PBEsol run on (101) surface of α-cristobalite SiO2 with 4.9 Q³ silanols/nm², band of the O-C stretch of CH3 bonded to O (the lower in wavenumber of 2 such; one mode per cell) at the reacting site after the step Hf-O-H* + Ti(OMe)4 → Hf-O-Ti(OMe)3* + MeOH (earlier: HfCl4 binds at O-H and loses Cl as HCl, then H2O replaces the grafted group's Cl with OH, releasing HCl (three times)), 1.6 nm² surface cell (remark: such values missed their lab check in r2SCAN+rVV10; the product may have lower forms) finished: harmonic wavenumber = 1095 cm⁻¹
r2SCAN on r2SCAN+rVV10 geometries run on clean Ru(0001), O atom (bonded to C and Si) of intact adsorbed (3-aminopropyl)triethoxysilane, coverage 0.63 × 10¹⁴ cm⁻² (remark: the hole is probably overscreened in this small cell; a charge-transfer final state, so the main line may lie higher) finished: Bader charge on core-ionised O, counting the hole's positive charge = -0.80 e, ΔN_Bader of the adsorbate (core-hole state minus ground state, overestimates charge transfer) = 0.48
HISS run on monoclinic HfO2 (P21/c), Sr on Hf's site next to a vacancy of O, on the O site with 3 Hf neighbours at a mean 2.08 Å, net spin 0 μB at charge +2 and 1 μB at charge +1, in a metastable form at charge +2 (remark: may be a broken-symmetry spin state; one charge is never the lowest (negative U); such values missed their lab check) finished: vertical PL energy, conduction band electron captured by the defect at q = +2 = 4.18 eV
r2SCAN run on indium gallium oxide (amorphous, 2 In per 1 Ga), O atom (bonded to 2 In and 1 Ga; 2.66 Å from the defect) at interstitial H (charge -1; as H on metal; nearest metals In at 1.9 Å, In at 1.9 Å, Ga at 2.6 Å, In at 3.2 Å and Ga at 3.3 Å) (remark: such values missed their lab check; a learned potential made the glass; usually not the lowest form at this charge; includes a lasting rearrangement of the glass) finished: ¹⁷O NMR quadrupolar coupling parameter C_Q = 5.51 MHz, quadrupolar asymmetry parameter ηQ = 0.52
LAK on r2SCAN geometries run on a-InGaZnO (In:Ga:Zn = 3:1:1), In atom (bonded to 6 O; 2.69 Å from the defect) at interstitial H (charge -1; as a hydroxyl; nearest metals Zn at 2.3 Å, In at 2.5 Å, Zn at 2.5 Å, In at 2.7 Å and In at 3.0 Å) (remark: such values missed their lab check, which had only other elements; a learned potential made the glass; metals trap two of the electrons, and in HSE06 such forms are almost never as stable as charge +1) finished: ¹¹⁵In quadrupole coupling C_Q (eQV_zz/h) = -153 MHz
r2SCAN run on a-InGaZnO (In:Ga:Zn = 1:3:6), Ga atom (bonded to 4 O; 3.38 Å from the defect) at an O vacancy holding two H (charge 0; as two H on metals; the missing O was bonded to 1 Ga and 3 Zn; nearest metals Ga at 1.6 Å, Zn at 2.1 Å, Zn at 2.2 Å, Zn at 2.7 Å and Zn at 3.4 Å) (remark: such values missed their lab check; a learned potential made the glass) finished: quadrupole interaction constant C_Q of the ⁷¹Ga nucleus = -9.9 MHz, quadrupolar asymmetry parameter ηQ = 0.62
HSE06 run on sapphire (aluminum(III) oxide), Hg_{Al} defect, overall spin moment 1 μB when the defect charge is +2, 2 μB when it is +1 finished: ΔQ (+2/+1) = 1.64 amu^½ Å, max. atomic displacement, +2/+1 = 0.10 angstrom
r2SCAN run on a-InGaZnO (In:Ga:Zn = 1:4:1), O atom (bonded to 1 In, 1 Ga and 1 Zn; 2.66 Å from the defect) at interstitial H (charge -1; as H on metal; nearest metals In at 1.8 Å, Ga at 2.2 Å, Ga at 2.5 Å, Ga at 2.7 Å and In at 2.8 Å) (remark: such values missed their lab check; a learned potential made the glass; usually not the lowest form at this charge; includes a lasting rearrangement of the glass) finished: ¹⁷O NMR quadrupolar coupling parameter C_Q = 4.45 MHz, quadrupolar asymmetry parameter ηQ = 0.55
HSE06 ΔSCF on r2SCAN+rVV10 geometries run on pristine Si0.5Ge0.5(100) with buckled dimers in a p(2×2) arrangement, C atom (bonded to F and 2 C; one of 2 alike) of intact adsorbed hexafluorobutadiene, coverage 0.82 × 10¹⁴ cm⁻² (remark: not checked against measurements; one random arrangement of the alloy; less sure, as electrons probably drifted into a level that the hole pulls down) finished: core-level C 1s binding-energy shift relative to C bonded to 2 C and F in gaseous C4F6 = -2.35 eV
r2SCAN run on cubic yttrium sesquioxide, Cu_{Y} defect, yttrium site having 6 oxygen neighbours, mean distance 2.28 Å, excess of spin-up over spin-down worth 1 μB at charge -1 and 0 μB at charge -2 (remark: it has rearranged away from the named sites; such values missed their lab check) finished: ΔE_rel at q = -1, initial geometry q = -2 = 1.44 eV, SHR in charge state -1, from the geometry of charge state -2 = 51, effective vibrational energy ħΩ of the charge -1 state along the -1/-2 configuration coordinate = 24 meV, ΔE_rel at q = -2, initial geometry q = -1 = 1.47 eV, SHR in charge state -2, from the geometry of charge state -1 = 57, effective vibrational energy ħΩ of the charge -2 state along the -1/-2 configuration coordinate = 22 meV
LAK on r2SCAN geometries run on gallium zinc oxide (amorphous, 1 Ga per 2 Zn), Zn atom (with a share of the trapped electrons; neighbours O at 1.96, 2.03 and 2.06 Å; nearest metal Zn at 2.40 Å; 1.92 Å from the defect) at an O vacancy holding one H (charge -1; as H on metal; the missing O was bonded to 1 Ga and 3 Zn; nearest metals Zn at 1.8 Å, Zn at 1.9 Å, Zn at 1.9 Å, Ga at 2.3 Å and Zn at 3.2 Å) (remark: such values missed their lab check; a learned potential made the glass; metals trap two of the electrons, and in HSE06 such forms are almost never as stable as charge +1) finished: zinc-67 quadrupolar coupling C_Q = -19.0 MHz, quadrupolar asymmetry parameter ηQ = 0.74
binary-encounter-Bethe (BEB) theory on G0W0 levels//ωB97X-D3(BJ) run on gaseous MoF4Cl2, name: dichlorotetrafluoromolybdenum (remark: not checked against measurements) finished: total EI cross section (200 eV) = 12.9 Å², total EI cross section (500 eV) = 8.09 Å², total EI cross section (1000 eV) = 5.05 Å²
rev-vdW-DF2//r2SCAN+rVV10 run on surface-fluorinated monoclinic HfO2(-111) (F coverage: 18.3 atoms/nm²), reaction HfBr3* + F* + HBr(g) → HfBr4* + HF(g) at a top Hf atom (originally bonded to 6 F; already out on the surface, 6.3 Å from its lattice site), surface: rebuilt, cell area: 1.31 nm² (remark: not checked against measurements; a state may be metastable; the surface has many rebuilt forms, and lower ones may exist; the surface is metastable, as it has a lower form) finished: reaction energy ΔE for taking up the ligand = 0.52 eV
r2SCAN run on Re (P63/mmc), Mg on Re's site at the I2 stacking fault on (0001) (remark: not checked against measurements) finished: E_seg at the site nearest the fault plane, negative for binding = -0.239 eV
HSE06 run on gallium mononitride (GaN), Li_{Ga}-Zn_{Ga} pair, net spin moment: 1 μB for charge 0, 2 μB for charge -1, metastable defect configuration for charge -1 (remark: such energies were too low in their lab check) finished: vertical absorption energy for exciting an electron from the defect at charge -1 to the conduction band = 1.38 eV, vertical optical emission energy, defect to valence band, charge -1 before capture = 1.83 eV
LAK ΔSCF on r2SCAN geometries run on a-InGaZnO (In:Ga:Zn = 3:1:2), In atom (with a share of the trapped electrons; neighbours O at 2.15, 2.17, 2.23 and 2.23 Å; nearest metal In at 2.78 Å; 4.21 Å from the defect) at interstitial H (charge -1; as a hydroxyl; nearest metals Ga at 2.3 Å, Zn at 2.5 Å, In at 2.6 Å, In at 2.8 Å and Zn at 2.8 Å) (remark: not checked against measurements; a learned potential made the glass; it may ionize in a larger cell; metals trap two of the electrons, and in HSE06 such forms are almost never as stable as charge +1; without the cell's charged background, about 0.2 eV higher per unit of positive charge) finished: In 3d core-level binding energy shift relative to the In average in the defect-free film = -0.64 eV
optB88-vdW//rev-vdW-DF2 run on the reaction Ir(MeCp)(cod)* + O* → Ir(cyclo[CCH2CH2CHCHCH2CH2CH])(MeCp)* + OH* on Ir(111) precovered with 5.0 O per nm², 1.61 nm² cell, cod: 1,5-cyclooctadiene (remark: the same calculation in rev-vdW-DF2 missed its lab check on clean surfaces' barriers; the clean surface's cell may differ in width) finished: difference in gas-referenced transition-state energy between the covered and clean surfaces (covered − clean) = 0.11 eV
rev-vdW-DF2 run on SiHI2 adsorbed on Si-terminated tetragonal MoSi2(112) precovered with 9.7 CO per nm², 1.24 nm² cell (remark: the surface itself rearranges; the layer rearranges into a lower form than its reference; an adsorbed state may be short-lived; the layer has a lower arrangement that the search missed; may include a further rebuilding of the surface) finished: Bader charge on the adsorbate (net) = 0.12 e, adsorption-induced work function change = -0.03 eV, highest adsorbate normal-mode frequency (harmonic approximation) = 2139 cm⁻¹
HISS run on C_i point defect near the interface of a-Al2O3 on a-InGaZnO4, 0.8 Å into the amorphous InGaZnO4 from interface 1, bonded to 1 Ga + 1 O at charge +2, Fermi level at the VBM of amorphous InGaZnO4, against graphite (remark: one site in one model; not converged with the cell's size; not checked against measurements) finished: ΔHf (q = +2) = -3.77 eV
harmonic transition-state theory on r2SCAN+rVV10//rev-vdW-DF2 run on reaction SiH3CH3* → CH3* + SiH3* on Si-terminated CoSi2(111) precovered with 2.7 Me-amd per nm², 1.49 nm² cell, Me-amd: N,N'-dimethylacetamidinate (remark: the same calculation in rev-vdW-DF2 missed its lab check on clean surfaces' barriers; the layer has a lower arrangement that the search missed; counts from the reactant's rearranged layer; the top may be too high, as its layer is in a higher form than the reactant's; the barrier may be too low, as DFT didn't follow the whole path) finished: decadic logarithm of the reactive sticking coefficient at 300 °C in the absence of blocking by the layer = -16.2
r2SCAN run on Mo (Im-3m), cleavage through a sheet of interstitial B in the (100) plane, 2.52 B per nm² or 1 per 4 primitive cells of the plane, neutral cell, cut between atomic planes 1.58 Å apart (remark: not checked against measurements; r2SCAN probably overstates the clean faces' magnetism) finished: segregation energy per B atom from the bulk to the relaxed fracture surface (negative for an embrittler) = -2.79 eV, change in relaxed work of separation ΔW_sep/W_sep,0 relative to the pure crystal = -16.5 %, energy per unit cross-sectional area to cleave into two relaxed surfaces = 5.68 J/m^2
LAK on r2SCAN geometries run on a-InGaZnO (In:Ga:Zn = 1:1:2), O atom (bonded to 1 In and 3 Zn; 3.06 Å from the defect) at interstitial H (charge -1; as H on metal; nearest metals Zn at 1.7 Å, Zn at 1.8 Å, Zn at 2.8 Å, Zn at 3.0 Å and In at 3.0 Å) (remark: such values missed their lab check; a learned potential made the glass; usually not the lowest form at this charge) finished: ¹⁷O NMR quadrupolar coupling parameter C_Q = 2.14 MHz
rev-vdW-DF2 run on Rh(EtCp)(chd) adsorbed on Rh(211) precovered with 11.2 H per nm², 1.78 nm² cell, chd: 1,3-cyclohexadiene (remark: this method missed its lab check on clean surfaces; an adsorbate's ring lies on the surface, and has nearly left its metal; it binds differently on the clean surface) finished: ΔE_ads relative to the clean surface (positive = weaker adsorption) = 0.76 eV
HSE06-D3(BJ)//r2SCAN+rVV10 with a ωB97M-V cluster correction run on Ge(100)-(2×1), with one Br on each dimer atom, etch step (*Ge)2(*GeBr)GeBr + H2O(g) → (*Ge)2GeBr(OH) + *GeHBr (H2O breaking the Ge-Ge dimer bond), 1.28 nm² cell (remark: not checked against measurements) finished: E_ads of the reactant (negative if bound) = -0.46 eV, ΔE_rxn from isolated reactants to product = 1.00 eV